When the (110) surface of RhCuGa2 (space group P21) is calculated with r2SCAN+rVV10, the specific surface energy is 1.72 J/m².

We ran r2SCAN on Zn3P2S8(212) (space group #118) (remark: perhaps lowered by a distortion) and found that its specific surface energy is 0.41 J/m².

We ran r2SCAN on Rh3YO6(11-2) (space group #12) and found that its specific surface energy is 1.67 J/m².

We ran r2SCAN on Ir3Al3Bi4La2O18(01-13) (space group #147) (remark: may be polar) and found that its specific surface energy is 1.37 J/m².

We ran r2SCAN+rVV10 on RhPr3Te4(11-2) (space group #9) and found that its specific surface energy is 0.84 J/m².

When Pd9TaSc2(100) (space group #123) is calculated with r2SCAN, the specific surface energy is 2.03 J/m².

When AlIn7P8(110) (space group #216) (a different cut) is calculated with r2SCAN+rVV10, the specific surface energy is 1.04 J/m².

When 2H-SiC(11-20) is calculated with r2SCAN+rVV10, the specific surface energy is 3.09 J/m². In the lab, SiC (hexagonal, P63mc) shows a mean surface energy of 3 J/m².

We ran r2SCAN on PtBeBr6(100) (space group #1) and found that its specific surface energy is 0.03 J/m².

We ran r2SCAN on Ga2SeS(111) (space group #15) and found that its specific surface energy is 0.19 J/m².

We ran r2SCAN+U on the (10-14) surface of Ca2Fe10O17 (space group P321) (remark: may be polar) and found that its specific surface energy is 1.22 J/m².

When the (101) surface of Ca4In7RhO16 (space group Pm) is calculated with r2SCAN (remark: may be polar), the specific surface energy is 1.43 J/m².